Computed values

r²SCAN gives monolayer SnSe (SnS type) (at +4% strain along the armchair axis with the other axis held, in a form with the polar displacement turned along the zigzag axis, on the polar form's lattice) (remark: not checked against measurements) a total energy with respect to the polar structure of 266.14 meV per 4-atom cell.

r2SCAN+rVV10 gives monolayer GeS (SnS type) (at -2% strain along the zigzag axis with the other axis held, in a form with no polar shift, on the polar form's lattice) (remark: not checked against measurements; the gap closes away from the polar form, so it's sensitive to the k-mesh) a total energy with respect to the polar structure of 898.50 meV per 4-atom cell.

r²SCAN predicts that monolayer GeSe (SnS type) (at -2% strain along the zigzag axis with the other axis held, in a form with the polar displacement turned along the zigzag axis, on the polar form's lattice) (remark: not checked against measurements; the gap closes away from the polar form, so it's sensitive to the k-mesh) has a total energy with respect to the polar structure of 740.67 meV per 4-atom cell.

r²SCAN gives monolayer SnTe (SnS type) (paraelectric structure with the lattice parameters of the polar phase, at a biaxial strain of +2%) (remark: not checked against measurements) a total energy with respect to the polar structure of 85.92 meV per 4-atom cell.

r2SCAN+rVV10 gives 1L-SnS (SnS-type) (at +4% biaxial strain, in a form with the polar displacement turned along the zigzag axis, on the polar form's lattice) (remark: not checked against measurements) a total energy with respect to the polar structure of 186.12 meV per 4-atom cell.